Calculated properties

| Compound | Symmetry | Functional | Remark | Formation energy [eV/atom] | observed |
|---|---|---|---|---|---|
| HfAg<sub>2</sub>In | Fm-3m, no. 225 | PBEsol | - | -0.09 | - |
| Li4CaSb2 | R-3m | r2SCAN | - | -0.89 | - |
| Ga<sub>4</sub>AlSb<sub>5</sub> | I-4, no. 82 | PBEsol | - | -0.12 | - |
| LiAgAlGaS<sub>4</sub> | I-4, no. 82 | LDA | doubtful: it includes the strain energy of another functional's geometry | -0.96 | - |
| Zn3STeSe | Cc | PBEsol | - | -0.61 | - |
| Lu3Cu2AgO6 | C2/m | HSE06 | - | -2.44 | - |
| YSc<sub>2</sub>In<sub>3</sub>Te<sub>6</sub> | C2/m, no. 12 | r2SCAN+SOC | - | -1.05 | - |
| Pb<sub>3</sub>S<sub>4</sub> | Pbam, no. 55 | PBEsol | - | -0.34 | - |
| MoS<sub>3</sub> | Imma, no. 74 | SCAN+rVV10 | - | -0.39 | MoS3 (phase not stated): formation enthalpy = -61.2 kcal/mol (298 K) |
| Cd<sub>2</sub>Zn<sub>5</sub>Te<sub>7</sub> | R3m, no. 160 | PBEsol | - | -0.38 | - |
| Be6Te5O | P31m | r2SCAN | - | -0.67 | - |
| KAuP<sub>2</sub> | Cm, no. 8 | MACE-MPA-0 (machine-learned potential) | - | -0.34 | - |
| SrMgSe<sub>2</sub> | R-3m, no. 166 | vdW-DF3-opt1 | - | -1.69 | - |
| Sn<sub>3</sub>CdSSe<sub>3</sub> | R3m, no. 160 | PBEsol | - | -0.45 | - |
| CaOF | C2/m, no. 12 | revTPSS | doubtful: it includes the strain energy of another functional's geometry | -2.98 | - |
| PtLiZn | I4mm, no. 107 | LDA | - | -0.48 | - |